HSE06 on r2SCAN geometries gives a Zn atom (bonded to 4 O; 3.82 Å from the defect) at interstitial H (charge +1; as a hydroxyl; nearest metals Zn at 2.5 Å, Zn at 2.6 Å, Zn at 2.6 Å, Zn at 2.7 Å and Zn at 2.7 Å) in amorphous Ga-Zn-O with Ga:Zn = 1:5 (remark: such values missed their lab check; a learned potential made the glass; includes a lasting rearrangement of the glass) a C_Q (e²qQ/h) of ⁶⁷Zn of 24.2 MHz. HSE06 on r2SCAN geometries predicts that a Zn atom (bonded to 3 O and 1 H; to 3 O without the defect; 1.64 Å from the defect) at interstitial H (charge -1; as H on metal; nearest metals Zn at 1.6 Å, Zn at 1.6 Å, Ga at 2.7 Å, Ga at 3.0 Å and Ga at 3.4 Å) in amorphous Ga-Zn-O with Ga:Zn = 1:1 (remark: such values missed their lab check; a learned potential made the glass; usually not the lowest form at this charge; includes a lasting rearrangement of the glass) has a C_Q (e²qQ/h) of ⁶⁷Zn of -24.5 MHz. LAK on r2SCAN geometries predicts that a Zn atom (bonded to 4 O; 3.10 Å from the defect) at two interstitial H from a split H2 (charge 0; as one H on metal and a hydroxyl; the metals nearest to either H are Zn at 1.6 Å, Zn at 1.7 Å, Zn at 2.5 Å, Zn at 2.5 Å and In at 2.7 Å) in amorphous In-Zn-O with In:Zn = 1:3 (remark: such values missed their lab check; a learned potential made the glass; includes a lasting rearrangement of the glass) has a C_Q (e²qQ/h) of ⁶⁷Zn of 16.2 MHz. r²SCAN gives a Zn atom (bonded to 4 O; 3.25 Å from the defect) at interstitial H (charge -1; as H on metal; nearest metals Zn at 1.6 Å, Zn at 1.8 Å, Zn at 2.2 Å, Zn at 3.3 Å and Zn at 3.3 Å) in amorphous In-Zn-O with In:Zn = 1:5 (remark: such values missed their lab check; a learned potential made the glass; usually not the lowest form at this charge; includes a lasting rearrangement of the glass) a C_Q (e²qQ/h) of ⁶⁷Zn of -15.2 MHz and an electric field gradient asymmetry parameter of 0.66. HSE06 on r2SCAN geometries gives a Zn atom (bonded to 4 O at 1.82 to 2.00 Å) in amorphous phase of In-Ga-Zn-O with 3:1:1 cation stoichiometry (defect-free, quenched sample 6) (remark: such values missed their lab check; a learned potential made the glass) a C_Q (e²qQ/h) of ⁶⁷Zn of -27.6 MHz. LAK on r2SCAN geometries gives a Zn atom (bonded to 4 O; 3.78 Å from the defect) at an O vacancy holding one H (charge -1; as H on metal; the missing O was bonded to 2 Ga and 1 Zn; nearest metals Zn at 1.8 Å, Ga at 1.9 Å, Ga at 2.1 Å, Zn at 2.7 Å and Ga at 3.4 Å) in amorphous Ga-Zn-O with Ga:Zn = 1:2 (remark: such values missed their lab check; a learned potential made the glass; metals trap two of the electrons, and in HSE06 such forms are almost never as stable as charge +1) a C_Q (e²qQ/h) of ⁶⁷Zn of 38.2 MHz. r²SCAN gives a Zn atom (bonded to 5 O; to 4 O without the defect; 2.58 Å from the defect) at an O vacancy holding two H (charge +2; as one H on metal and a hydroxyl; the missing O was bonded to 3 Ga; nearest metals Ga at 1.8 Å, Ga at 1.8 Å, Ga at 2.5 Å, Ga at 3.3 Å and Ga at 3.4 Å) in amorphous Ga-Zn oxide (Ga:Zn = 5:1) (remark: such values missed their lab check; a learned potential made the glass) a C_Q (e²qQ/h) of ⁶⁷Zn of -28.0 MHz and an electric field gradient asymmetry parameter of 0.16. r²SCAN predicts that a Zn atom (bonded to 5 O; 3.81 Å from the defect) at an O vacancy (charge 0; the missing O was bonded to 1 In, 1 Ga and 1 Zn; nearest metals Ga at 1.7 Å, Zn at 1.7 Å, In at 2.2 Å, In at 3.0 Å and Zn at 3.3 Å) in amorphous In-Ga-Zn oxide (In:Ga:Zn = 2:1:3) (remark: such values missed their lab check; a learned potential made the glass) has a C_Q (e²qQ/h) of ⁶⁷Zn of 6.9 MHz and an electric field gradient asymmetry parameter of 0.58.